{"compound": "3C-SiC", "space_group": "F-43m", "system": "B on C's site, 3C polytype, charge +1, spin 1, about C3v symmetry, nucleus: C with 4 Si at 1.86 to 1.89 Å, 3.17 Å from the atom with the most spin, mean of 3 alike", "method": "PBEsol on HSE06 geometries", "remark": "the ground state is unsure", "A_iso(¹³C) [MHz]": 0.63, "axial component b of the carbon-13 hyperfine tensor (A∥ = a + 2b) [MHz]": 1.63, "Voronoi spin population of the atom [electrons]": 0.029}